[PBE+D2] In2AlGaS6 (R3) (remark: doubtful: it includes the strain energy of another functional's geometry): alloy formation enthalpy from the R32 parent compounds InGaS₃ and InAlS₃ = -1.040 meV per atom